Simulation summary

We ran HSE06 on K3Rb3H4Br2 [C2] and found that its density is 2.407 g/cm³, its mean distance to the nearest neighbour is 2.970 Å, its lattice constant a is 7.729 Å, its lattice constant b is 13.29 Å, its lattice constant c is 7.725 Å and its β of the conventional cell is 110.9 °.
We ran PBEsol on In2AgAu [#156] and found that its density is 10.74 g/cm³, its mean distance to the nearest neighbour is 2.841 Å, its lattice constant a is 3.231 Å, its lattice constant c is 9.140 Å and its mean distance from the Ag site to its 6 nearest neighbours is 2.856 Å.
We ran r2SCAN on AgW4 [#87] and found that its density is 17.32 g/cm³, its mean distance to the nearest neighbour is 2.729 Å, its lattice constant a is 7.114 Å, its lattice constant c is 3.196 Å and its mean distance from the W site to its 14 nearest neighbours is 2.941 Å.
We ran r2SCAN on Cd4GeTe5 [R-3m] and found that its density is 6.936 g/cm³, its mean distance to the nearest neighbour is 3.003 Å, its lattice constant a is 4.283 Å, its lattice constant c is 52.45 Å and its mean distance from the Ge site to its 6 nearest neighbours is 2.990 Å.
We ran PBEsol on Mn3Sn [P63/mmc] and found that its density is 8.886 g/cm³, its mean distance to the nearest neighbour is 2.494 Å, its lattice constant a is 5.367 Å, its lattice constant c is 4.248 Å and its mean distance from the Sn site to its 12 nearest neighbours is 2.703 Å.
When Mg5Cd2S7 [#160] is calculated with r2SCAN, the density is 2.895 g/cm³, the mean distance to the nearest neighbour is 2.458 Å, the lattice constant a is 4.044 Å, the lattice constant c is 69.34 Å and the mean distance from the Mg site to its 4 nearest neighbours is 2.457 Å.
We ran r2SCAN on Pd5NbSi [#123] and found that its density is 10.14 g/cm³, its mean distance to the nearest neighbour is 2.546 Å, its lattice constant a is 3.942 Å, its lattice constant c is 6.885 Å and its mean distance from the Nb site to its 12 nearest neighbours is 2.796 Å.
When GaMn6Ge [#123] is calculated with PBEsol (remark: not the ground state), the density is 8.476 g/cm³, the mean distance to the nearest neighbour is 2.497 Å, the lattice constant a is 3.724 Å, the lattice constant c is 6.666 Å and the mean distance from the Ge site to its 8 nearest neighbours is 2.495 Å.